1. monoclinic Sc5SiS5 (C2/m), Hf substituting for Sc (site 1 of 3), 1 out of 20: HSE06 density of states within about 0.4 eV of the Fermi level 0.195 states/eV per atom
2. monoclinic ordered In0.8Ga0.2P0.2Sb0.8 (Cm), (010) facet, film 8.9 angstroms in thickness: HISS computed band gap 1.6 eV
3. monoclinic Ti2TaW2Mo4 (C2/m), (100) facet, film 6.4 angstroms in thickness: PBEsol work function 4.3 eV
4. Pd3S (Cmcm), Sb substituting for Pd (10-fold site), 2.08% Sb: HSE06 (remark: doubtful: the average over energy may be far from the value at the Fermi level itself, and can even change the other way) density of states within about 0.4 eV of the Fermi level 0.322 states/eV per atom
5. orthorhombic U3O8 (Cmmm), (100) facet, film 6.9 angstroms in thickness: r2SCAN largest spin moment on one atom 0.853 μB
6. Sc2Co3Si (P63/mmc), (10-10) surface, 8.6 Å film: HSE06 magnetic moment 0.6 μB/atom
7. AlB2-type ZrB2: PBEsol density of states within about 0.4 eV of the Fermi level 0.107 states/eV per atom
8. monoclinic ordered Cs0.25K0.25Na2.5As (C2/m): SCAN+rVV10 (remark: doubtful: it includes the strain energy of another functional's geometry) formation energy -0.5 eV/atom